Simulation summary

AlTaO4 (aluminum tantalate) in #12, (100)-oriented surface, t_film = 5.8 Å by DFT-r2SCAN => surface energy σ 0.78 J m-2
ZrO2 (zirconia) in #29, (100)-oriented surface, t_film = 10.4 Å by DFT-PBE => electron affinity (EA) 3.65 eV; vs expt.: ZrO2 (phase not stated): electron affinity 2.5 eV
ordered Hf0.5Zr0.5Se2 in #12, sheet, number of layers: 2 by DFT (LDA) => theoretical min. direct gap 0.216 eV
Ga2S3 (gallium(III) sulfide) in #148 by HSE06@PBE => theoretical band gap 1.24 eV; vs expt.: Ga2S3 (Cc): band gap 3.2 eV